Computed values

[DFT (PBEsol)] Ag2ScBO4 (I-4): computed lowest direct bandgap = 1.318 eV
[PET-OMat-S (machine-learned potential)] Ti4N5 (I4/m) (remark: without LO-TO splitting): highest optical phonon frequency at Γ = 620 cm-1
[MS0] ordered Ba0.5Sr0.5Mg2Cu2 (Cmmm): D(E) averaged from about 0.4 eV below to about 0.4 eV above EF = 0.539 states/eV per atom, alloy formation enthalpy from the I4/mmm parent compounds BaMg2Cu2 and SrMg2Cu2 = 3.868 meV atom⁻¹
[MN15-L] LiYCl4 (C2/m): computed bandgap = 4.6 eV
[HSE06 hybrid DFT] TiWMo2Si8 (Pmmm): computed bandgap = 0.0 eV
[r2SCAN+SOC] Fr2WOCl5 (I4mm), at 8 GPa: volume = 24 Å3/atom
[OFR2] WNi (P4/mmm): volume = 13 Å3/atom
[DFT (PBEsol)] Sc2InAlN4 (R-3m), -0.75% biaxial strain in the (0001) plane (remark: without LO-TO splitting): highest optical phonon frequency at Γ = 682 cm-1